DFT results

Crystal; Space group; Case; Functional; Computed E_gap (HOMO-LUMO) [eV]; Total spin moment per cell [μB]; Largest local spin magnetic moment μ_spin [μB]
V2O5; Cc; neutral O vacancy (site 5 of 5), 28-atom cell; HSE06; 1.826; 2; 0.987